formula  symmetry  case  functional  remark  result
hafnium(III) nitride  No. 225  one Ar atom captured by the Hf monovacancy, Ar coordinated by 6 N and 12 Hf  DFT (r2SCAN)  rough, from a coarse k-mesh  relaxation volume 8.4 Å³
amorphous In-Ga oxide (In:Ga = 2:1)  -  O atom (neighbours Ga at 1.84 Å (which has 4 O), In at 2.18 Å (6 O), In at 2.20 Å (5 O); 2.19 Å from the defect) at an O vacancy (charge +2; the missing O was bonded to 2 In and 1 Ga; nearest metals In at 2.0 Å, In at 2.1 Å, Ga at 2.4 Å, In at 2.9 Å and Ga at 3.4 Å)  LAK with a full core hole on r2SCAN geometries  such values missed their lab check; a learned potential made the glass; includes a lasting rearrangement of the glass  shift of the onset of the O K-edge absorption (relative to the same atom without the defect) 0.08 eV; shift of the centroid of the O K-edge absorption (relative to the same atom without the defect) -0.52 eV
hexagonal La2O3  P-3m1  Si on La's site, charge 0, spin 1/2, about Cs symmetry, nucleus: Si with 4 O at 1.65 to 1.68 Å, part of the defect, 3.95 Å from the atom with the most spin  r2SCAN on HSE06 geometries  this charge is never the stable one; probably depends on the cell's size  net spin on the atom (in its Voronoi cell) 0.004 electrons
wurtzite GaN with Ca on 8.33% of the cation sites and Ti on 8.33% of the cation sites  -  (0001) film at +2% biaxial strain, one quasi-random Ga40Ca4Ti4N48 cell, lowest unconstrained path found for polarization reversal in 48 formula units  HSE06 on r2SCAN+rVV10 geometries  -  computed band gap (at the transition state) 2.86 eV
P42/nmc-phase Hf<sub>0.5</sub>Zr<sub>0.5</sub>O<sub>2</sub> whose cation sites are 3.12% Sr and whose O sites are 1.56% vacant, the vacancies compensating the dopant  -  epitaxial constraint: polar phase (001), biaxial strain -3%, orientation of lowest energy for this phase, 1 SQS, Zr<sub>16</sub>Hf<sub>15</sub>SrO<sub>63</sub>  HSE06 on r2SCAN+rVV10 geometries  not checked against measurements  computed band gap (counting any defect levels) 5.62 eV
amorphous InGaO_x (In/Ga = 1/2)  -  O atom (bonded to 3 Ga at 1.82 to 1.95 Å), non-defective cell, melt-quench realization 7  HSE06 on r2SCAN geometries  such values missed their lab check; a learned potential made the glass  quadrupole coupling C_Q of ¹⁷O 5.63 MHz
single Sn adatom on clean ZrN(100)  -  adsorption only, no surface reaction  DFT (PBEsol)  the same calculation in r2SCAN+rVV10 missed its lab check; the program warned about an electronic state  binding energy against the free atom (positive if bound) 3.70 eV
reaction TiCl4* → TiCl3* + Cl* on Al-terminated γ-TiAl(110) precovered with 8.8 Cl per nm²  -  lateral cell area: 1.37 nm²  harmonic transition-state theory on r2SCAN+rVV10//rev-vdW-DF2  the same calculation in rev-vdW-DF2 missed its lab check on clean surfaces' barriers; the surface itself rearranges; the energy of spin polarization is rev-vdW-DF2's; the layer has a lower arrangement that the search missed; the layer rearranges into a higher form than its reference, and a lower one may exist; the search may have missed a lower arrangement of the layer; may include a further rebuilding of the surface; the layer is metastable; only an estimate, as no saddle converged; the slab's lower magnetic state isn't used; may be too fast, as any rise to the separated fragments isn't counted  log10 of the forward rate constant in s⁻¹ (200 °C) -16.5; log10 of the forward rate constant in s⁻¹ (300 °C) -11.7; log10 of the forward rate constant in s⁻¹ (400 °C) -8.3
am-SiO<sub>2</sub> with a surface OH concentration of 4.1 per nm²  -  I atom (in a molecule with no bond to the surface; bonded to Si; one of 4 alike) of intact adsorbed SiI4, areal coverage of 0.69 per square nanometer  r2SCAN on r2SCAN+rVV10 geometries  one small patch, and a learned potential made the glass; the surface is metastable, as it has a lower form  Bader charge of I (ground state) -0.46 e; Bader charge of I (with the core hole, counting its charge) 0.14 e; adsorbate's gain of Bader electrons with the core hole (which overstates the charge transfer) 0.07; range of the initial-state I 3d5/2 shifts over the like atoms (highest less lowest) 0.27 eV
bare AlN(10-10)  -  ordered monolayer of the amine C8H19N (R-NH2 → RNH2*, R = octyl), 4.32 molecules per nm², 2 per cell  BEEF-vdW on rev-vdW-DF2 geometries  this kind of calculation missed its lab check; such changes were mostly too negative; protons moved, so the layer isn't quite the equation's product  change in work function on coating (the step in the vacuum level, with no band bending) -0.14 eV
am-Al<sub>2</sub>O<sub>3</sub> with a surface OH concentration of 7.2 per nm²  -  C atom (bonded to 2 H, C and Si) of intact adsorbed (3-aminopropyl)triethoxysilane, areal coverage of 0.45 per square nanometer  PBEsol ΔSCF on r2SCAN+rVV10 geometries  its lab check passed, but had no case like this; one small patch, and a learned potential made the glass; the surface is metastable, as it has a lower form  core-level C 1s binding energy (from the vacuum level of the adsorbate-free surface, calibrated to one measured line) 289.57 eV
wurtzite GaN with Zn on 4.17% of the cation sites and Ge on 4.17% of the cation sites  -  stress-free, one quasi-random Ga44Zn2Ge2N48 cell, uniform polarization reversal through the layered hexagonal structure  DFT (r2SCAN)  not checked against measurements  switching barrier 486.0 meV per formula unit; energy of the reversed state relative to the start, with the dopants left in place 0.5 meV per formula unit; spontaneous polarization (half the charge switched along c) 133.6 μC/cm²
HfZrO4  Pc  Al on Zr's site next to Al on Zr's site, polar orthorhombic phase, Hf and Zr in alternate (001) planes, charge -1, spin 1/2, about C1 symmetry, nucleus: O with 1 Al at 1.86 Å, 1 Hf at 2.14 Å and 1 Zr at 2.29 Å, 2.85 Å from the atom with the most spin  PBEsol on HSE06 geometries  this charge is never the stable one  isotropic ¹⁷O hyperfine coupling a -5.04 MHz; axial ¹⁷O hyperfine coupling b (A∥ = a + 2b) -8.90 MHz; quadrupole coupling eQVzz/h of ¹⁷O 2.14 MHz; net spin on the atom (in its Voronoi cell) 0.056 electrons
HfSiO4  I41/amd  Al on Si's site next to interstitial H, charge -1, spin 1/2, about C1 symmetry, nucleus: Hf with 8 O at 2.11 to 2.27 Å, 4.17 Å from the atom with the most spin  hybrid DFT (HSE06)  this charge is never the stable one; the isotropic part lacks core polarization  principal ¹⁷⁷Hf hyperfine value (smallest in size) 10.7 MHz; principal ¹⁷⁷Hf hyperfine value (middle in size) 10.7 MHz; principal ¹⁷⁷Hf hyperfine value (largest in size) 13.3 MHz
atomic Cl adsorbed on 4H-SiC(0001), with one H on each top Si atom  -  coverage 1.02 per nm², reacted: HCl (with H from the surface, unbound)  r2SCAN+rVV10  -  shortest bond from adsorbate Cl to surface H 1.34 Å
amorphous GaZnO_x (Ga/Zn = 5/1)  -  Ga atom (bonded to 4 O; 2.93 Å from the defect) at an O vacancy holding two H (charge +2; as one H on metal and a hydroxyl; the missing O was bonded to 3 Ga; nearest metals Ga at 1.9 Å, Ga at 2.0 Å, Ga at 2.1 Å, Zn at 3.0 Å and Ga at 3.1 Å)  DFT (r2SCAN)  not checked against measurements; a learned potential made the glass; without the cell's charged background, about 0.2 eV higher per unit of positive charge; with the core hole its sign may differ  initial-state Ga 1s binding-energy shift (relative to its element's mean in the defect-free film) 0.04 eV; initial-state Ga 1s binding-energy shift (relative to the same atom without the defect) -0.01 eV